Calculated properties

| Formula | Symmetry | Method | Energy separation between the two highest valence bands [eV] |
|---|---|---|---|
| CsBeAs | C2/m | r2SCAN+rVV10 | 0.39 |
| potassium strontium aluminum phosphide K3Sr3AlP4 | P63mc, hexagonal | r2SCAN+rVV10 | 0.10 |
| cesium promethium hafnium telluride Cs2Pm2HfTe6 | C2/m, monoclinic | r2SCAN+rVV10 | 0.00 |
| rubidium sodium cerium sulfide Rb3NaCe3S8 | R-3m, rhombohedral | r2SCAN+rVV10 | 0.00 |
| cesium copper iodide CsCu2I3 | Cmcm, orthorhombic | r2SCAN+rVV10 | 0.36 |
| potassium copper hafnium sulfide K2Cu2HfS4 | C2/m, monoclinic | r2SCAN | 0.37 |
| SrAl2Te2Se2 | Cccm | r2SCAN+rVV10 | 0.00 |
| C14H17N5OS2Zn | P-1, triclinic | r2SCAN+rVV10 | 0.00 |